| compound | space group | method | bulk modulus [GPa] |
|---|---|---|---|
| monoclinic ReS6Ta2 | Cm | r2SCAN+D3(BJ) | 58 |